Simulation summary

crystal & space group & case & theory & remark & calculated band gap [eV] & expt. \\
\hline
TaAl₃ (tantalum trialuminide) & - & (100) slab, thickness ≈ 8 Å, Pd substituted for the outermost Al & r2SCAN & - & 0.00 & - \\
Sn₂S₂SeTe & - & 2D form & LAK & doubtful: so small a gap may close between the k-points & 0.06 & - \\
Zn4Te3S & P-43m & - & PBEsol0 & - & 2.45 & - \\
Si₂SnGe & P31m & - & PBE & - & 0.35 & - \\
SnGeSc₂Sb₂S₈ & C222 & - & PBEsol & - & 0.20 & - \\
BaPbGe₂O₆ & P4/mmm & - & r2SCAN & - & 0.00 & - \\
karrooite (MgTi2O5) & Cmcm & - & HSE06 & - & 4.43 & band gap = 3.6 eV (298 K) \\
rhombohedral lanthanum aluminum oxide & - & - & PBEsol & - & 3.90 & band gap = 5.6 eV (perovskite) \\